Si₃H₈ adsorbate on CoSi₂(111), Si-terminated
functional: rev-vdW-DF2
remark: an adsorbed state has a lower form, perhaps behind a barrier
intra-adsorbate Si–H bond length: 1.50 Å
intra-adsorbate Si–Si bond length: 2.35 Å

Rh(111) with adsorbed SiHOC(CH₃)(CHC(CH₃)(O))
functional: rev-vdW-DF2
intra-adsorbate Si–H bond length: 1.50 Å

surface-bound SiH₃Br on (10-11)-oriented hexagonal MoSi₂ with silicon termination
functional: rev-vdW-DF2
intra-adsorbate Si–H bond length: 1.49 Å
intra-adsorbate Si–Br bond length: 2.25 Å

cyclo-C(CF₃)CHC(CF₃)OSiHO_ads at the Cu(111) surface
functional: rev-vdW-DF2
intra-adsorbate Si–H bond length: 1.49 Å

SiHOCH₃ adsorbate on TaSi₂(10-12), Si-terminated
functional: rev-vdW-DF2
remark: the surface itself rearranges
intra-adsorbate Si–H bond length: 1.63 Å

Cl-precovered (10.3 atoms/nm²), Si-terminated C54-TiSi₂(111) with adsorbed SiH₄, 1.36 nm² of surface per periodic cell
functional: rev-vdW-DF2
remark: the surface itself rearranges; the layer rearranges into a lower form than its reference; the layer has a lower arrangement that the search missed; may include a further rebuilding of the surface
intra-adsorbate Si–H bond length: 1.49 Å

Ru(10-11) with adsorbed SiHOC(CH₃)(CHC(CH₃)(O))
functional: rev-vdW-DF2
remark: some starts fell apart, so it may be short-lived
intra-adsorbate Si–H bond length: 1.50 Å

SiH₂OC(CH₃)(CHC(CH₃)(O)) on NiSi₂(111), Si termination
functional: rev-vdW-DF2
intra-adsorbate Si–H bond length: 1.49 Å